Calculated properties

MnFe3 [P2/m], +2.25% shear strain between [001] and [010] | MEAM (force field) | strain energy 1.868 meV/atom | τ_shear 2.243 GPa
willemite-II silicon nitride, -1.5% equibiaxial strain in (111) | MACE-MPA-0 (machine-learned potential) | strain energy 8.564 meV/atom | avg. in-plane stress (+ = tension) -9.560 GPa
WMoSe2Te2 [P-6m2], +1% biaxial strain in the (0001) plane, other dimensions held | MACE-MPA-0+D3(BJ) (machine-learned potential) | strain energy 2.446 meV/atom | avg. in-plane stress (+ = tension) 1.734 GPa
HfPtS2Te2, isolated sheet, uniaxial ε = -0.75% along the shortest lattice translation | PBE | strain energy 0.415 meV/atom | σ_2D (uniaxial, tensile positive) -0.460 N/m
ε-FeSi [P213], +1% biaxial strain in the (111) plane, other dimensions held | PBE | strain energy 3.454 meV/atom | avg. in-plane stress (+ = tension) 5.122 GPa
CsCl-type RuTi, -0.8% equibiaxial strain in (001) | PET-OMAD-S (machine-learned potential) | strain energy 2.520 meV/atom | avg. in-plane stress (+ = tension) -3.613 GPa
tungsten molybdenum selenide (WMoSe4), isolated sheet, strained +1.2% along both in-plane axes | Stillinger-Weber (force field) | strain energy 3.946 meV/atom | average in-plane stress σ_2D (+ tensile, − compressive) 1.649 N/m
AsIn2P [R3m], uniaxial strain ∥ [11-20]: +2% | GFN1-xTB (tight binding) | strain energy 1.816 meV/atom | uniaxial stress (+ tensile, − compressive) 1.073 GPa
scandium tantalum niobium oxide (Sc2TaNbO8) [P2], under +2.25% shear between [010] and [100] | PET-OMat-S (machine-learned potential) | strain energy 1.118 meV/atom | τ_shear 1.348 GPa
TiSiO4 (titanium orthosilicate) [P-6m2], uniaxial strain ∥ [1-100]: +1% | rigid-ion Morse (force field) | strain energy 0.604 meV/atom | uniaxial stress (+ tensile, − compressive) 0.986 GPa
yttrium scandium indium nitride (YScInN3) [C2/m], under +0.75% shear between [010] and [001] | SevenNet-0 (machine-learned potential) | strain energy 0.204 meV/atom | τ_shear 0.661 GPa
Hg3S5SeZn3 [P3m1], biaxially strained by +2% in the (0001) plane, cell otherwise fixed | PBEsol | strain energy 7.177 meV/atom | avg. in-plane stress (+ = tension) 2.472 GPa
4H-germanium [P6_3/mmc], +2.25% equibiaxial strain in (10-10) | MACE-MPA-0 (machine-learned potential) | strain energy 11.17 meV/atom | avg. in-plane stress (+ = tension) 3.246 GPa
AsNb4P3 [Pmm2], uniaxial strain ∥ [010]: +0.75% | PBEsol | strain energy 0.616 meV/atom | uniaxial stress (+ tensile, − compressive) 1.774 GPa
Mg6CdZnO8 [P4/mmm], -2% uniaxial strain along [001] | SevenNet-l3i5 (machine-learned potential) | strain energy 2.644 meV/atom | uniaxial stress (+ tensile, − compressive) -4.199 GPa
potassium zinc hydride (K3ZnH5) [I4/mcm], +1.5% equibiaxial strain in (100) | PBEsol | strain energy 0.256 meV/atom | avg. in-plane stress (+ = tension) 0.568 GPa
CSi7 [P-43m], biaxially strained by -4.5% in the (001) plane, cell otherwise fixed | CHGNet 0.3.0 (machine-learned potential) | strain energy 52.84 meV/atom | avg. in-plane stress (+ = tension) -10.99 GPa
WMo5 intermetallic [P2/m], uniaxial strain ∥ [100]: -1.5%, transverse dimensions constant | EAM (force field) | strain energy 5.046 meV/atom | uniaxial stress (+ tensile, − compressive) -7.013 GPa
zinc-blende GaSb [F-43m], +1.6% uniaxial strain along [001], other dimensions held | PBE | strain energy 1.703 meV/atom | uniaxial stress (+ tensile, − compressive) 1.130 GPa
GeHfO8TiZr [I-4], +2.4% equibiaxial strain in (001) | PBEsol | strain energy 16.70 meV/atom | avg. in-plane stress (+ = tension) 10.70 GPa
MgS2SeZn2 [P3m1], +3% equibiaxial strain in (0001) | vdW-DF-C09 | strain energy 14.64 meV/atom | avg. in-plane stress (+ = tension) 3.321 GPa
AlAs2Ga2P [P3m1], uniaxial strain ∥ [0001]: -2.4% | GFN1-xTB (tight binding) | strain energy 3.915 meV/atom | uniaxial stress (+ tensile, − compressive) -2.426 GPa
TaAg3 intermetallic [Pm-3m], uniaxial strain ∥ [111]: +1.5% | PET-OMat-S (machine-learned potential) | strain energy 1.330 meV/atom | uniaxial stress (+ tensile, − compressive) 1.485 GPa
tetragonal zirconia, under +3.38% shear between [110] and [001] | PET-OMat-S (machine-learned potential) | strain energy 0.776 meV/atom | τ_shear 0.623 GPa
2H-copper scandium oxide [P6_3/mmc], -1% equibiaxial strain in (0001) | rigid-ion Morse (force field) | strain energy 2.196 meV/atom | avg. in-plane stress (+ = tension) -2.816 GPa
GeO4Sn [Cmmm], uniaxial strain ∥ [100]: +1.6% | rev-vdW-DF2 | strain energy 2.755 meV/atom | uniaxial stress (+ tensile, − compressive) 4.847 GPa
SiO2 (silica) [C2], uniaxial strain ∥ [010]: -2% | MACE-MPA-0+D3(BJ) (machine-learned potential) | strain energy 1.423 meV/atom | uniaxial stress (+ tensile, − compressive) -1.295 GPa
ZrHfTi2O8 [P-1], +2% biaxial strain in the (001) plane, other dimensions held | CHGNet 0.3.0 (machine-learned potential) | strain energy 12.61 meV/atom | avg. in-plane stress (+ = tension) 8.289 GPa
In8PAs7 [R3], -1.5% uniaxial strain along [1-100] | PBE | strain energy 1.208 meV/atom | uniaxial stress (+ tensile, − compressive) -0.990 GPa
Co5Pt2Cu intermetallic [P3m1], +1.5% equibiaxial strain in (0001) | PET-OMat-S (machine-learned potential) | strain energy 6.751 meV/atom | avg. in-plane stress (+ = tension) 5.513 GPa
barium titanium tin oxide (Ba2TiSnO6) [Amm2], uniaxial strain ∥ [001]: -2% | rigid-ion Morse (force field) (remark: doubtful) | strain energy 4.143 meV/atom | uniaxial stress (+ tensile, − compressive) -4.999 GPa
Al2SeS, sheet, -2% biaxial strain in its plane | PBE | strain energy 7.619 meV/atom | average in-plane stress σ_2D (+ tensile, − compressive) -2.121 N/m